As1 Br3 Ca3 (110) (#221), half a layer of Ca2Br2 termination above CaAsBr by r2SCAN+rVV10 → out-of-plane displacement of outer calcium atoms (positive away from the slab centre) -0.30 angstrom, out-of-plane displacement of outer bromine atoms (positive away from the slab centre) 0.28 angstrom
Ni2AlO4 (Fd-3m), (110) surface, ending in half a plane of NiO2 over NiAlO2 by r2SCAN → out-of-plane displacement of outer oxygen atoms (positive away from the slab centre) -0.16 angstrom, out-of-plane displacement of outer nickel atoms (positive away from the slab centre) -0.17 angstrom
gadolinium indate (10-10) (#185), O termination above GdInO, O and GdInO3 by r2SCAN → out-of-plane displacement of outer oxygen atoms (positive away from the slab centre) -0.07 angstrom
SmAu2In (Fm-3m), (111) surface, ending in half a plane of In over Au by r2SCAN → out-of-plane displacement of outer indium atoms (positive away from the slab centre) -0.30 angstrom
moncheite (platinum ditelluride), (0001) facet, Te termination above Pt by r2SCAN+rVV10 → out-of-plane displacement of outer tellurium atoms (positive away from the slab centre) -0.02 angstrom
Ba5 P4 (100) (#62), 2 Ba termination above 2 Ba and P by r2SCAN+rVV10 → out-of-plane displacement of outer barium atoms (positive away from the slab centre) -0.31 angstrom
Ba3 Ca1 Sn2 (110) (#72), half a layer of Ba termination above Ba by r2SCAN → out-of-plane displacement of outer barium atoms (positive away from the slab centre) -0.08 angstrom
C1 N3 Ti4 (010) (#13), Ti2N2 termination above Ti2CN by r2SCAN → out-of-plane displacement of outer titanium atoms (positive away from the slab centre) -0.14 angstrom, out-of-plane displacement of outer nitrogen atoms (positive away from the slab centre) -0.07 angstrom
Cu1 S1 Sc1 Sr1 Te2 (001) (#63), half a layer of SrCuS termination above Te by r2SCAN → out-of-plane displacement of outer strontium atoms (positive away from the slab centre) -0.40 angstrom, out-of-plane displacement of outer sulfur atoms (positive away from the slab centre) -0.06 angstrom, out-of-plane displacement of outer copper atoms (positive away from the slab centre) -0.35 angstrom
Al1 Cd1 Gd3 S7 (10-10) (#173), half a layer of Cd termination above S by r2SCAN → out-of-plane displacement of outer cadmium atoms (positive away from the slab centre) -0.25 angstrom
BaMgF4 (Cmcm), (100) surface, ending in BaMgF4 over BaMgF4 by r2SCAN → out-of-plane displacement of outer barium atoms (positive away from the slab centre) -0.06 angstrom, out-of-plane displacement of outer magnesium atoms (positive away from the slab centre) -0.15 angstrom
Mo2 O8 Pr1 Tl1 (100) (#126), 2 O termination above 2 O and TlPrMo2 by r2SCAN → out-of-plane displacement of outer oxygen atoms (positive away from the slab centre) -0.01 angstrom
Sr2GeN2 (P42/mbc), (001) surface, ending in Sr2GeN2 over Sr2GeN2 by r2SCAN → out-of-plane displacement of outer strontium atoms (positive away from the slab centre) -0.01 angstrom, out-of-plane displacement of outer germanium atoms (positive away from the slab centre) 0.07 angstrom, out-of-plane displacement of outer nitrogen atoms (positive away from the slab centre) -0.11 angstrom
F1 La3 N4 Si1 (010) (#62), La termination above N by r2SCAN → out-of-plane displacement of outer lanthanum atoms (positive away from the slab centre) 0.01 angstrom
Co2Al5 (P63/mmc), (0001) surface, ending in half a plane of Al over 3 Al by r2SCAN → out-of-plane displacement of outer aluminum atoms (positive away from the slab centre) -0.07 angstrom
Al2 Li3 (10-11) (#166), Li termination above Al by r2SCAN → out-of-plane displacement of outer lithium atoms (positive away from the slab centre) 0.47 angstrom
Ce2 Cl3 N1 (011) (#72), Ce termination above Cl by r2SCAN+U → out-of-plane displacement of outer cerium atoms (positive away from the slab centre) -0.53 angstrom
α-Ca(BH4)2 (Fddd), (111) surface, ending in half a plane of H over H by r2SCAN → out-of-plane displacement of outer hydrogen atoms (positive away from the slab centre) -0.50 angstrom
rubidium iodate (11-20) (#160), O termination above RbIO by r2SCAN → out-of-plane displacement of outer oxygen atoms (positive away from the slab centre) -0.34 angstrom
Pd3B (P6322), (0001) surface, ending in half a plane of B over 3 Pd by r2SCAN → out-of-plane displacement of outer boron atoms (positive away from the slab centre) -2.23 angstrom
PrHo3S6 (P21/m), (30-1) surface, ending in S over 2 S by r2SCAN → out-of-plane displacement of outer sulfur atoms (positive away from the slab centre) -0.13 angstrom
zirconium monotelluride (11-20) (#187), half a layer of ZrTe termination above ZrTe by r2SCAN → out-of-plane displacement of outer zirconium atoms (positive away from the slab centre) -0.72 angstrom, out-of-plane displacement of outer tellurium atoms (positive away from the slab centre) 0.38 angstrom
In2 S1 Te2 (110) (#44), Te termination above In by r2SCAN+rVV10 → out-of-plane displacement of outer tellurium atoms (positive away from the slab centre) 0.21 angstrom
Ge4 Sc5 (100) (#62), 2 Sc termination above Ge by r2SCAN → out-of-plane displacement of outer scandium atoms (positive away from the slab centre) -0.46 angstrom
CaCu2GaF8 (C2/m), (110) surface, ending in Cu over F by r2SCAN → out-of-plane displacement of outer copper atoms (positive away from the slab centre) -0.85 angstrom
A15 Ta3Au (110), half a layer of Au termination above Ta by r2SCAN → out-of-plane displacement of outer gold atoms (positive away from the slab centre) -0.24 angstrom
Cd1 Na1 O4 V1 (100) (#63), O termination above NaCdVO2 by r2SCAN → out-of-plane displacement of outer oxygen atoms (positive away from the slab centre) -0.09 angstrom
La6Bi2Sb3Se (C2/m), (11-2) surface, ending in La6Bi2Sb3Se over La6Bi2Sb3Se by r2SCAN+rVV10 → out-of-plane displacement of outer bismuth atoms (positive away from the slab centre) 0.16 angstrom, out-of-plane displacement of outer selenium atoms (positive away from the slab centre) -0.15 angstrom
zirconium triselenide (110) (#63), Se termination above Se and Zr by r2SCAN+rVV10 → out-of-plane displacement of outer selenium atoms (positive away from the slab centre) 0.23 angstrom
Ba1 Bi2 O4 (201) (#12), Bi termination above O by r2SCAN+rVV10 → out-of-plane displacement of outer bismuth atoms (positive away from the slab centre) -0.01 angstrom
Ce1 Zn3 (001) (#62), Ce termination above Zn by r2SCAN → out-of-plane displacement of outer cerium atoms (positive away from the slab centre) 0.03 angstrom
Gd1 Sn4 Ti6 (10-11) (#166), half a layer of Gd termination above TiSn by r2SCAN → out-of-plane displacement of outer gadolinium atoms (positive away from the slab centre) -0.29 angstrom